Formula & Space group & System & Method & Remark & Heat of formation [eV atom⁻¹] \\
\hline
Al1 In1 Sb2 & P3m1, trigonal & - & PBE+D3(BJ) & - & -0.1 \\
Sn2ZnF6 & Immm & - & DFT-PBE & doubtful: it includes the strain energy of another functional's geometry & -2.2 \\
Ge5 Si3 & Pmm2, orthorhombic & - & PET-MAD-S 1.6 (machine-learned potential) & - & 0.0 \\
KLuF4 & R-3m & - & PET-MAD-S 1.6 (machine-learned potential) & - & -4.0 \\
O3 Sc1 Y1 & P3m1, trigonal & - & DFT-PBE & - & -3.5 \\
Hf1 O8 V1 Zr2 & Amm2, orthorhombic & - & WC & doubtful: it includes the strain energy of another functional's geometry & -3.3 \\
Se5 Te1 Zn6 & R32, rhombohedral & - & DFT-PBE & - & -0.3 \\
O6 P1 Pb2 Ta1 & Amm2, orthorhombic & - & MACE-MPA-0 (machine-learned potential) & - & -2.0 \\
Co6 Nb1 Ta1 & P4/mmm, tetragonal & - & DFT (LDA) & - & -0.3 \\
Bi1 Cl12 Cs4 Ta1 & P$\bar{3}$m1, trigonal & - & DFT-PBEsol & - & -1.7 \\
Ti3Ni3GeSi2 & P-62m & - & MACE-MPA-0 (machine-learned potential) & - & -0.7 \\
TiSiC2 & R3m & - & WC & doubtful: it includes the strain energy of another functional's geometry & -0.1 \\
Pb2 S1 Se1 & Fd$\bar{3}$m, cubic & - & MS2 & doubtful: it includes the strain energy of another functional's geometry & -0.5 \\
VMoN2 & R-3m & - & DFT-PBE & doubtful: it includes the strain energy of another functional's geometry & -0.6 \\
Lu1 Se4 Ta1 & P$\bar{4}$m2, tetragonal & - & DFT-PBEsol & - & -0.9 \\
Sc2 Sn1 Te4 & - & two-dimensional (2D) nanosheet & r2SCAN+SOC & doubtful: it includes the strain energy of another functional's geometry & -1.0 \\
Hg3 Sb2 & Pn$\bar{3}$m, cubic & - & DFT-PBE & - & 0.2 \\
In1 S3 Sb1 & C2/m, monoclinic & - & SevenNet-0 (machine-learned potential) & doubtful: it includes the strain energy of another functional's geometry & -0.3 \\
C1 O4 Si1 & C222$_1$, orthorhombic & - & DFT (r2SCAN) & - & -2.0 \\
Bi1 Sb1 & R3m, rhombohedral & - & PBE+D3(BJ) & - & 0.0 \\
TiSi2O6 & C2 & - & DFT (r2SCAN) & doubtful: it includes the strain energy of another functional's geometry & -3.1 \\
C3 Cr15 Pb2 Pr2 & R$\bar{3}$m, rhombohedral & - & DFT-PBE & - & 0.2 \\
As3 In3 P1 Tl1 & Amm2, orthorhombic & - & PET-MAD-S 1.6 (machine-learned potential) & - & -0.3 \\
MnP-type PdGe & - & - & PET-OMat-S (machine-learned potential) & - & -0.4 \\